| Crystal | Space group | Case | Method | N(E) within ~0.4 eV of E_F [states/eV per atom] |
|---|---|---|---|---|
| CdI2-type PdTe2 | - | I dopant on a Te site, 16.7% I doping | HSE06 | 0.435 |
| Zr2Ir6B | Fm-3m | - | HSE06 | 0.285 |
| Ag4Al7 | P1 | Zn substituting for Ag (site 2 of 4), 1 in 12 | HISS | 0.242 |
| Hf6O | R-3 | Zr dopant on a Hf site, 1-in-24 replacement | PBEsol | 0.598 |
| Mg2HfCu9 | R-3m | Pt dopant on a Cu site (site 1 of 3), 1-in-36 replacement | HSE06 | 0.396 |
| CuAl2-type Ta2Ni | - | As dopant on a Ni site, 1-in-8 replacement | HSE06 | 0.596 |
| PtAlO4 | I41md | neutral Al vacancy, 24-atom cell | HSE06 | 0.366 |
| AlB2-type TiB2 | P6/mmm | N dopant on a B site, 1-in-16 replacement | rev-vdW-DF2 | 0.266 |